When the Ti3Pd5/AlP(110) interface is calculated with r2SCAN with HSE06 band edges (remark: this method failed its lab check), the Schottky barrier to the conduction band is 0.73 eV and the Schottky barrier to the valence band is 1.53 eV.
We ran r2SCAN+rVV10 with HSE06 band edges on HgCdTe2(001) [zincblende (100)] covered by TaC(100) (remark: this method failed a lab check: a barrier's change between two metals on one substrate) and found that its Schottky barrier to the conduction band is 0.02 eV and its Schottky barrier to the valence band is 0.41 eV.